We ran HSE06 on r2SCAN geometries on an extra Rh atom in amorphous TiO2 (charge +2, Fermi level at mid-gap, mean over cells' lowest sites) (remark: not checked against measurements; a learned potential made the glass) and found that its solution energy (against a free Rh atom) is -4.91 eV.
When the gas-phase ligand exchange WO(C2H5)F3 + Zn(C2H5)2 → WO(C2H5)2F2 + Zn(C2H5)F is calculated with ωB97X-D3(BJ), the W-F distance (reacting bond in the first reactant) is 1.86 Å, the W-F Mayer bond order (reacting bond in the first reactant) is 1.00, the Hirshfeld charge on the W in the first reactant is 0.90 e, the Zn-C distance (reacting bond in the second reactant) is 1.96 Å, the Zn-C Mayer bond order (reacting bond in the second reactant) is 0.97 and the Hirshfeld charge on the Zn in the second reactant is 0.48 e.
When CF₃C(O)CHC(CF₂)OH* → CF₂C(O)CHC(CF₃)O* + H* on Al/Cu-terminated η2-CuAl(001) (axes b < c < a) is calculated with harmonic transition-state theory on RPBE//rev-vdW-DF2 (remark: the surface itself rearranges), the log10 of the forward rate constant in s⁻¹ (200 °C) is 5.1, the log10 of the forward rate constant in s⁻¹ (300 °C) is 6.5, the log10 of the forward rate constant in s⁻¹ (400 °C) is 7.5 and the log10 of the backward rate constant in s⁻¹ (300 °C, per site at unit coverages) is -4.4.
We ran DFT-PBEsol on a V monomer on Pt(100) (remark: the same calculation in r2SCAN+rVV10 missed its lab check on barriers; functionals disagree on its spin) and found that its hopping diffusion barrier in the easiest direction is 1.463 eV and its barrier for exchange with a surface atom is 0.231 eV.
When a surface Hf atom (bonded to 6 O, and to N of the adsorbate; 1.1 Å below the adsorbate-free surface's top heavy atom) beside intact adsorbed pyridine on hydroxylated m-HfO₂(001) slab with 7.6 bridge-bonded OH per nm² of surface (0.95 nm⁻² coverage) is calculated with HSE06 ΔSCF on r2SCAN+rVV10 geometries (remark: its lab check passed, but had no case like this; less sure for a transition metal in a compound), the core-level Hf 4f7/2 binding-energy shift (relative to the substrate's own line) is -0.07 eV.
When a V monomer on Al(100) is calculated with transition-state theory on r2SCAN+rVV10 (remark: this method missed its lab check on barriers; the prefactor is assumed, and may be tenfold off), the rate per path of exchange with a surface atom (25 °C) is 78000 s⁻¹, the rate per path of exchange with a surface atom (100 °C) is 2.8e+06 s⁻¹, the rate per path of exchange with a surface atom (250 °C) is 1.7e+08 s⁻¹ and the rate per path of exchange with a surface atom (400 °C) is 1.6e+09 s⁻¹.
When Be on B's site next to interstitial H in cubic BAs in F-43m (in its lowest form at each charge) is calculated with DD-r2SCAN (remark: the pair may not be bound; not checked against measurements), the lowest principal value of the elastic dipole (positive if it expands the crystal) (charge -2, Fermi level at the valence band top) is 7.8 eV, the middle principal value of the elastic dipole (positive if it expands the crystal) (charge -2, Fermi level at the valence band top) is 9.1 eV and the highest principal value of the elastic dipole (positive if it expands the crystal) (charge -2, Fermi level at the valence band top) is 16.1 eV.
When an O atom (bonded to 1 In and 3 Zn; 2.81 Å from the defect) at interstitial H (charge +1; as a hydroxyl; nearest metals Zn at 2.4 Å, Zn at 2.5 Å, Zn at 2.6 Å, In at 2.7 Å and Zn at 3.0 Å) in indium zinc oxide (amorphous, 1 In per 2 Zn) is calculated with HSE06 on r2SCAN geometries (remark: such values missed their lab check; a learned potential made the glass), the quadrupole coupling C_Q of ¹⁷O is 2.16 MHz.
We ran HSE06 ΔSCF on r2SCAN geometries on a substitutional Be impurity complexed with a substitutional S impurity in carbon in Fd3̄m (charge 0, atom: C with 3 C at 1.51 to 1.52 Å and 1 Be at 1.61 Å, 1.6 Å from the defect) (remark: such values missed their lab check; one k-point can split like atoms by about 0.3 eV) and found that its core-level C 1s binding-energy shift (relative to the perfect crystal) is -2.29 eV.
We ran r2SCAN-D4//ωB97X-D3(BJ) on the entrance complex for the TiF₃ + GeH₃F abstraction channel of the gas-phase TiF₄ + GeH₃ reaction (spin multiplicity 2) (remark: not checked against measurements) and found that its enthalpy at 298 K relative to the separated reactants is -8.3 kJ/mol.
We ran RPBE on interstitial He in Co in P63/mmc (ferromagnetic, most stable site, He next to 3 Co) and found that its vibrational energy ħω of He in the fixed host (lowest of three modes) is 45 meV, its vibrational energy ħω of He in the fixed host (middle of three modes) is 67 meV and its vibrational energy ħω of He in the fixed host (highest of three modes) is 67 meV.
We ran LAK on r2SCAN geometries on InGaZnO₄ in the R3m structure with 11.1% Sc occupancy of the Zn positions (dopant density 1.4×10²¹ cm⁻³) (non-SOC calculation, crystal with distinct Ga and Zn layers, ordered array of charge-neutral dopants, undoped lattice constants from r2SCAN) (remark: not checked against measurements) and found that its number of free electrons per dopant is 1.
We ran rev-vdW-DF2//r2SCAN+rVV10 on the ligand transfer F* + AlCl2(CH3) → Cl* + AlFCl(CH3), which hands Cl to a top Al atom (originally bonded to 2 O and 2 F) on surface-fluorinated α-Al₂O₃(0001), 10.2 F nm⁻² (simulation cell with a 1.37 nm² cross-section parallel to the surface) (remark: r2SCAN+rVV10 missed its lab check on barriers; a higher saddle may lie on the way; a lower path may exist; a more strongly bound state lies off this path; the starting site has a lower form) and found that its overall barrier (largest rise from any state to a later one, desorption included) is 1.39 eV.
When the gas-phase dissociation MgCpCl⁺ → MgCl + Cp⁺ is calculated with ωB97M-V//ωB97X-D3(BJ) (remark: not checked against measurements), the dissociation energy at 0 K is 3.14 eV.
When the reaction NiO(iPr-dad)* → Ni(iPr-dad)* + O* on Ni(111) (iPr-dad: 1,4-diisopropyl-1,4-diazabutadiene) is calculated with harmonic transition-state theory on RPBE//rev-vdW-DF2 (remark: the saddle has no imaginary mode on a rigid slab), the log10 of the forward rate constant in s⁻¹ (200 °C) is 9.8, the log10 of the forward rate constant in s⁻¹ (300 °C) is 10.3, the log10 of the forward rate constant in s⁻¹ (400 °C) is 10.7 and the log10 of the backward rate constant in s⁻¹ (300 °C, per site at unit coverages) is 11.3.
When a freestanding (001)-oriented ZrO₂ thin film 7 cation layers thick, cut from the ferroelectric orthorhombic Pca2_1 phase (without surface passivation, polar axis along [001], surfaces designated by the film's polarization as cut) is calculated with r2SCAN+rVV10 (remark: not checked against measurements; the film left that phase as it relaxed, and what it became depends on the search), the vacuum level at the polarization's positive face minus that at its negative face is 0.02 eV.
When P on O's site in α-Ga2O3 in R-3c (charge +5, P relaxed off the site, like an interstitial beside a vacancy, no free-carrier scattering, averaged over directions) is calculated with r2SCAN + T-matrix and Boltzmann transport (remark: this method missed its lab check on dopants that give free carriers; the defect's scattering is probably a little low), the lattice thermal conductivity at 300 K (1e17 defects/cm³) is 16.3 W/(m K), the lattice thermal conductivity at 300 K (1e18 defects/cm³) is 16.2 W/(m K), the lattice thermal conductivity at 300 K (1e19 defects/cm³) is 15.0 W/(m K), the lattice thermal conductivity at 300 K (1e20 defects/cm³) is 10.1 W/(m K) and the lattice thermal conductivity at 300 K (1e21 defects/cm³) is 4.59 W/(m K).
We ran HSE06 on r2SCAN geometries on an O atom (bonded to 3 In; 3.49 Å from the defect) at an O vacancy (charge 0; the missing O was bonded to 4 In; nearest metals In at 1.5 Å, In at 1.9 Å, In at 2.4 Å, In at 2.6 Å and In at 3.7 Å) in amorphous oxide with a metal composition of In:Ga:Zn = 10:1:1 (remark: such values missed their lab check; a learned potential made the glass; includes a lasting rearrangement of the glass) and found that its quadrupole coupling C_Q of ¹⁷O is 5.63 MHz.
We ran HISS + one-dimensional multiphonon theory with HSE06 coupling on a Tc-for-Al substitution in wurtzite aluminum nitride in P6₃mc (net spin moment: 5 μB for charge -1, 4 μB for charge -2) (remark: such values missed their lab check badly, and real capture can be far faster) and found that its direct multiphonon capture cross-section at 300 K (electron capture at charge -1) is 3.7e-17 cm².
We ran HSE06 ΔSCF on r2SCAN geometries on a Ga atom (with a share of the trapped electrons; neighbours O at 1.89, 1.93 and 1.94 Å; nearest metal Zn at 2.68 Å; 1.66 Å from the defect) at an O vacancy holding one H (charge -1; as H on metal; the missing O was bonded to 1 In, 1 Ga and 2 Zn; nearest metals Ga at 1.7 Å, Zn at 1.9 Å, Zn at 1.9 Å, In at 2.6 Å and Ga at 3.2 Å) in amorphous oxide with a metal composition of In:Ga:Zn = 4:2:3 (remark: not checked against measurements; a learned potential made the glass; metals trap two of the electrons, and in HSE06 such forms are almost never as stable as charge +1; without the cell's charged background, about 0.2 eV higher per unit of positive charge) and found that its core-level Ga 2p binding-energy shift (relative to its element's mean in the defect-free film) is -0.24 eV.
We ran LDA on r2SCAN+rVV10 geometries on a shorted capacitor of polar (Pca21) Hf0.5Zr0.5O2 (001) between O-ended IrO2(100) electrodes (8 cation planes thick, ordered alloy, rutile IrO2 strained to fit the film, abrupt single-domain model, polarization counted from cubic fluorite, with 1/2 O added and 1/2 H added for each outermost cation at its top interface, polarized away from the top interface) (remark: not checked against measurements; the reference film became distorted at an interface) and found that its shift of the top interface's electron barrier from the stoichiometric interface's is 0.22 eV.
When the second transition state in the aqueous cleavage of the Si-Si bond of SiH2(SiH3)-SiH3 (a cluster model of silicon) by HF2⁻ (1 further explicit water, etchant at 1 mol/L, associative path; at this point: Si-Si breaks and 2 H transfers) is calculated with ωB97M-V/SMD//B3LYP-D4, the Si-Si Wiberg bond order (bond to the leaving group) is 0.07, the intrinsic atomic orbital charge on the central Si is 0.89 e and the intrinsic atomic orbital charge on the leaving Si is 0.00 e.
We ran optB86b-vdW on r2SCAN geometries on Re solute in zirconium carbide in Fm3̄m (chemical potentials bounded by the elemental phases or spontaneous vacancy formation, competing compounds not considered) (remark: not checked against measurements) and found that its equilibrium activation energy of diffusion as an interstitial, from its most stable site (Zr-rich) is 7.03 eV and its equilibrium activation energy of diffusion as an interstitial, from its most stable site (C-rich) is 8.22 eV.
We ran PBEsol on r2SCAN geometries on Ca diffusion via vacancies in Ti₂AlN in P6₃/mmc (substitutional on the Al site, paired with V_Al) (remark: the same calculation in r2SCAN missed its lab check; diffusion in real samples may be far faster) and found that its activation energy of diffusion with equilibrium vacancies (against bulk Al) is 3.73 eV.